PBE run on wurtzite aluminum antimonide (P63mc) (remark: doubtful: it includes the strain energy of another functional's geometry) finished: formation energy = -0.17 eV/atom [expt.: AlSb (F-43m): formation enthalpy = -50.4 kJ/mol (298 K)]
PBE run on hexagonal PtRu5 (P-6m2) finished: density of states N(E) averaged over approximately E_F ± 0.2 eV = 0.899 states/eV per atom
Stillinger-Weber (force field) run on orthorhombic Hg2Cd2SeTe3 (Pmm2) finished: Hill shear modulus = 18.43 GPa, VRH Young's modulus = 48.60 GPa
PBE+D3(BJ) run on orthorhombic sodium tetrabromogallate (NaGaBr4) (Cmcm) finished: harmonic mean of the directional hole effective masses = 2.027 m0